r²SCAN run on Ta2Al3 (1 0 0) surface [Fdd2], 4.6 Å film finished: mean distance to the nearest neighbour = 2.715 Å, distance between the film's outermost nuclei = 3.413 Å, shortest distance between two atoms = 2.686 Å
r²SCAN run on FePt3 (0001) surface [P63/mmc], 8.9 Å film finished: mean distance to the nearest neighbour = 2.671 Å, distance between the film's outermost nuclei = 6.679 Å, shortest distance between two atoms = 2.654 Å
r²SCAN run on Hf2Ni2Sn [P42/mnm], (100) surface, 7.0 Å film finished: mean distance to the nearest neighbour = 2.559 Å, distance between the film's outermost nuclei = 5.663 Å, shortest distance between two atoms = 2.481 Å
r²SCAN run on ZrTi2In5 (1 0 0) surface [I4/mmm], 10.6 Å film finished: mean distance to the nearest neighbour = 2.932 Å, distance between the film's outermost nuclei = 8.993 Å, shortest distance between two atoms = 2.792 Å
PBEsol run on Li2NbVSe4 [P-6m2], (11-20) surface, 6.8 Å film finished: mean distance to the nearest neighbour = 2.481 Å, distance between the film's outermost nuclei = 5.542 Å, shortest distance between two atoms = 2.263 Å
r²SCAN run on Zr4FeGa (1 1 0) surface [P4/mcc], 13.7 Å film finished: mean distance to the nearest neighbour = 2.666 Å, distance between the film's outermost nuclei = 13.02 Å, shortest distance between two atoms = 2.396 Å
r²SCAN run on Nb2VAu [P4/mmm], (110) surface, 11.4 Å film finished: mean distance to the nearest neighbour = 2.658 Å, distance between the film's outermost nuclei = 9.134 Å, shortest distance between two atoms = 2.535 Å
PBEsol run on Y2Ni6B, (111) slab, about 9 Å thick (on the ordered crystal's own axes), with La for the outermost Y finished: mean distance to the nearest neighbour = 2.154 Å, height between the outermost atoms = 7.652 Å, distance from a replaced site to the nearest atom of the rest of the film = 2.800 Å
r²SCAN run on Pd4Ni2Ge2Si [Amm2], (010) surface, 5.4 Å film finished: mean distance to the nearest neighbour = 2.389 Å, distance between the film's outermost nuclei = 4.103 Å, shortest distance between two atoms = 2.304 Å
r²SCAN run on Zr6C5O [C2/m], (010) surface, 9.9 Å film finished: mean distance to the nearest neighbour = 2.221 Å, distance between the film's outermost nuclei = 8.113 Å, shortest distance between two atoms = 2.184 Å
r²SCAN run on Ba5Mg (1 1 0) surface [P4/mmm], 9.2 Å film finished: mean distance to the nearest neighbour = 4.089 Å, distance between the film's outermost nuclei = 6.405 Å, shortest distance between two atoms = 3.645 Å
r²SCAN run on SrAgCrTe3 [P21/m], (010) surface, 4.2 Å film finished: mean distance to the nearest neighbour = 2.785 Å, distance between the film's outermost nuclei = 3.401 Å, shortest distance between two atoms = 2.624 Å
r²SCAN run on Ti6RuFe (1 0 0) surface [I4/mmm], 10.6 Å film finished: mean distance to the nearest neighbour = 2.576 Å, distance between the film's outermost nuclei = 8.503 Å, shortest distance between two atoms = 2.440 Å
r²SCAN+rVV10 run on Ca2HgI4 [R-3m], sheet, 1 layer finished: mean distance to the nearest neighbour = 3.241 Å, height between the outermost atoms = 13.14 Å, lattice constant a = 4.438 Å
r²SCAN run on Zr2MoGe2 (1 0 0) surface [P4/mbm], 13.6 Å film finished: mean distance to the nearest neighbour = 2.649 Å, distance between the film's outermost nuclei = 12.51 Å, shortest distance between two atoms = 2.544 Å
r²SCAN run on W3GeSi5 (1 1 0) surface [I4mm], 9.1 Å film finished: mean distance to the nearest neighbour = 2.515 Å, distance between the film's outermost nuclei = 7.361 Å, shortest distance between two atoms = 2.447 Å
r²SCAN run on YRuO3 (0 0 1) surface [Pnma], 5.1 Å film finished: mean distance to the nearest neighbour = 2.007 Å, distance between the film's outermost nuclei = 4.317 Å, shortest distance between two atoms = 1.912 Å
HSE06 run on GaI2 (1 0 0) surface [C2], 20.6 Å film finished: mean distance to the nearest neighbour = 2.659 Å, distance between the film's outermost nuclei = 20.80 Å, shortest distance between two atoms = 2.508 Å
PBEsol run on Hf2CoNi6, (001) slab, about 12 Å thick (on the ordered crystal's own axes), with Pd for the outermost Ni finished: mean distance to the nearest neighbour = 2.486 Å, height between the outermost atoms = 10.45 Å, distance from a replaced site to the nearest atom of the rest of the film = 2.613 Å
r²SCAN run on HfGe2 (0001) surface [P6222], 7.0 Å film finished: mean distance to the nearest neighbour = 2.705 Å, distance between the film's outermost nuclei = 4.668 Å, shortest distance between two atoms = 2.688 Å
r²SCAN run on Cs2NaTiF6 (1 1 0) surface [Fm-3m], 12.3 Å film finished: mean distance to the nearest neighbour = 2.209 Å, distance between the film's outermost nuclei = 11.91 Å, shortest distance between two atoms = 1.903 Å
r²SCAN run on MgZn3O4 (0 1 0) surface [P21/m], 6.0 Å film finished: mean distance to the nearest neighbour = 1.991 Å, distance between the film's outermost nuclei = 4.580 Å, shortest distance between two atoms = 1.971 Å
HSE06+D3 run on Hf4S5SeTe2 [Pm], isolated sheet, 2 layers finished: mean distance to the nearest neighbour = 2.589 Å, height between the outermost atoms = 9.984 Å, mean spacing of the layers = 6.497 Å
HSE06 run on Rb4HfTe4 [I-42m], (110) surface, 10.5 Å film finished: mean distance to the nearest neighbour = 3.131 Å, distance between the film's outermost nuclei = 9.703 Å, shortest distance between two atoms = 2.673 Å